Calculations on Al3Ba7O2 in Cmmm with r2SCAN meta-GGA yield a V/N of 32.6 A^3/atom.
With DFT (PBEsol), we obtain for MnPt4CoNi3 in Imm2 (+1% biaxial strain in the (001) plane) a V/N of 13.0 A^3/atom.
Calculations on Au7Cu in Fmmm with r2SCAN meta-GGA yield a V/N of 16.9 A^3/atom.
With PET-OMat-S (machine-learned potential), we obtain for Al6Cu3PtRu2 in P4/mmm a V/N of 13.6 A^3/atom.
Calculations on Lu3Ni2Pd in P4/mmm ((100) plane strained biaxially by -1%) with r2SCAN meta-GGA yield a V/N of 18.1 A^3/atom.
Calculations on CsCl-type CsBr in Pm-3m with DFT-LDA yield a V/N of 35.3 A^3/atom.
Calculations on BaPPd in P63/mmc with MACE-MPA-0 (machine-learned potential) yield a V/N of 24.5 A^3/atom.
Calculations on C6H2F4O2 in P21/c with HSE06+D3 yield a V/N of 10.7 A^3/atom.
With r2SCAN meta-GGA, we obtain for Br6SbSnTl in P312 a V/N of 38.2 A^3/atom.
Calculations on AlCuNi2 in P4/mmm with PET-OMat-S (machine-learned potential) yield a V/N of 11.5 A^3/atom.
With HSE06 hybrid DFT, we obtain for Co5NbNiTa in P4/mmm a V/N of 11.6 A^3/atom.
With r2SCAN meta-GGA, we obtain for AgAu4Sb in C2/m a V/N of 18.9 A^3/atom.
Calculations on B5NP2Sb2 in R3m with r2SCAN meta-GGA yield a V/N of 13.2 A^3/atom.
Calculations on CrO6Sr2Ta in I4/m with PET-OMat-S (machine-learned potential) (remark: not the ground state) yield a V/N of 12.7 A^3/atom.
With GFN1-xTB (tight binding), we obtain for ordered In0.5Ga0.25Al0.25N in Imm2 ((001) plane strained biaxially by +1%) a V/N of 15.2 A^3/atom.
Calculations on ordered Hg0.25Zn0.75S0.75Te0.25 in R3m ((0001) plane strained biaxially by -1.6%) with N12 yield a V/N of 22.2 A^3/atom.